Calculated properties

compound, symmetry, system, theory, remark, result
an adlayer of atomic N on Rh(100), -, 1.16 nm² cell, optB88-vdW//rev-vdW-DF2, the surface itself rearranges, "average formation energy per adsorbate at a coverage of 8.6 nm⁻², relative to gas-phase N2 -0.20 eV; average formation energy per adsorbate at a coverage of 10.3 nm⁻², relative to gas-phase N2 0.03 eV; average formation energy per adsorbate at a coverage of 12.0 nm⁻², relative to gas-phase N2 0.21 eV; average formation energy per adsorbate at a coverage of 13.8 nm⁻², relative to gas-phase N2 0.34 eV"
amorphous Ga-Zn oxide (Ga:Zn = 1:2), -, "O atom (neighbours Zn at 1.97 Å (which has 4 O), Zn at 1.99 Å (4 O), Ga at 2.06 Å (5 O), Zn at 2.11 Å (5 O); 2.62 Å from the defect) at an O vacancy (charge +2; the missing O was bonded to 4 Zn; nearest metals Zn at 2.2 Å, Zn at 2.6 Å, Zn at 3.0 Å, Ga at 3.1 Å and Zn at 3.2 Å), 1 eV broadening, energy scale calibrated to ZnO's measured peak", r2SCAN with half a core hole, not checked against measurements; a learned potential made the glass, "σ_peak (O K-edge absorption, 1st of 3 peaks) 1.19 Mb; X-ray absorption cross-section σ at the 2nd of 3 O K-edge peaks 0.82 Mb; σ_peak (O K-edge XAS, peak 3 of 3) 0.60 Mb"
cubic IrAl, "Pm-3m, cubic", "vacancy-assisted Ti migration, on Al's site, paired with a vacancy of Al", RPBE on r2SCAN geometries, not checked against measurements, impurity–vacancy binding energy (positive if attractive) 0.06 eV
non-crystalline In–Ga–Zn oxide with [In]:[Ga]:[Zn] = 4:1:1, -, "O atom (bonded to 3 In and 1 Zn; 3.73 Å from the defect) at interstitial H (charge -1; as a hydroxyl; nearest metals Ga at 2.5 Å, Ga at 2.5 Å, In at 2.6 Å, In at 2.7 Å and In at 2.8 Å)", DFT (r2SCAN), "not checked against measurements; a learned potential made the glass; the structure isn't a minimum in HSE06; metals trap two of the electrons, and in HSE06 such forms are almost never as stable as charge +1; without the cell's charged background, about 0.2 eV higher per unit of positive charge; with the core hole its sign may differ", "ΔEB(O 1s, initial state) with respect to the pristine-film O average 0.48 eV; defect-induced initial-state shift in the O 1s binding energy of the same atom 0.29 eV"
alpha-alumina, -, "Ta at the Al position (Ta_Al), charge -3, spin 1/2, about C1 symmetry, nucleus: O with 3 Al at 1.75 to 1.89 Å and 1 Ta at 2.10 Å, 2.1 Å from the atom with the most spin", r2SCAN on HSE06 geometries, this charge is never the stable one; in a test radical the isotropic part was over 25% off the all-electron value, ¹⁷O hyperfine coupling (Axx + Ayy + Azz)/3 -8.51 MHz; ¹⁷O anisotropic HFCC A_aniso (A∥ = A_iso + 2A_aniso) -7.54 MHz
amorphous indium-zinc oxide (5:1 In:Zn), -, "In atom (with a share of the trapped electrons; neighbours O at 2.04, 2.12 and 2.29 Å; nearest metal In at 3.03 Å; 1.57 Å from the defect) at an O vacancy (charge 0; the missing O was bonded to 3 In; nearest metals In at 1.6 Å, In at 1.9 Å, In at 2.1 Å, In at 3.6 Å and In at 3.6 Å)", HSE06 on r2SCAN geometries, "such values missed their lab check, which had only other elements; a learned potential made the glass; the sign means little, as η is near 1", ¹¹⁵In quadrupolar coupling constant C_Q -354 MHz; EFG asymmetry parameter η 0.91
N on O's site with added H near the interface of amorphous HfO2 on amorphous In2O3, -, 0.6 Å into the amorphous In2O3 from interface 1, TASK, one site in one model; the glass itself may hold the carrier; the passivant doesn't stay bonded at the defect; includes a wider rearrangement of the stack; an unsure charge correction; its depth differs with its charge; the same calculation in HSE06 missed its lab check, +6/0 CTL referenced to the VBM of amorphous In2O3 1.22 eV
aqueous cleavage of the Si-N bond of Si(SiH3)2(NH2)-NHSiH3 (a cluster model of silicon-rich nitride) by water, -, "3 further explicit waters, in pure water, associative path", B3LYP-D4/C-PCM, this method missed its lab check; ωB97M-V's Si-N barriers are far below those from measured etch rates, Gibbs energy change at 25 °C on going from the structure at the foot of the ωB97M-V barrier to the one at its top 71.3 kJ/mol